First-principles data

(0 0 1)-oriented rock salt ZrN surface (No. 225), 6.8 Å film
functional: PBE
remark: doubtful: the k-mesh, or the interpolation on it, may be too coarse
work function: 2.26 eV
lab value: ZrN (Fm-3m): work function 3.9 eV

(11-20)-oriented CoNiGeSi₃ surface (No. 160), 7.6 Å film
functional: r2SCAN
work function: 5.00 eV

(1 1 0)-oriented L10 NiCu surface (No. 123), 3.5 Å film
functional: LDA
work function: 5.27 eV

PbSiCTe, neutral Te-on-Pb antisite in a sheet, 36-atom cell
functional: PBE
remark: doubtful
work function: 3.39 eV

YCu (Pm-3m), (110) surface, 14.8 Å film
functional: PBE
work function: 3.25 eV

TiSiGe (P2/c), (001) surface, 6.0 Å film
functional: PBE
work function: 4.55 eV

(1 1 0)-oriented Nb surface, 9.3 Å film
functional: PBE
work function: 4.53 eV
lab value: work function 4.33 eV ((110) face, photoelectric)

(1 0 0)-oriented NaZn₂Ga₂ surface (No. 139), 7.9 Å film
functional: LDA
work function: 3.95 eV

(11-20)-oriented Zr₂NC surface (No. 166), 4.9 Å film
functional: PBEsol
work function: 3.38 eV

InSbTe₃ (No. 160), two-dimensional (2D) nanosheet, 2 layers
functional: LDA
remark: doubtful
work function: 4.58 eV

(1 0 0)-oriented V₂RhCoGe₂ surface (No. 31), 7.4 Å film
functional: PBE
work function: 4.41 eV

(11-20)-oriented VMoN₂ surface (No. 187), 6.9 Å film
functional: r2SCAN
work function: 3.78 eV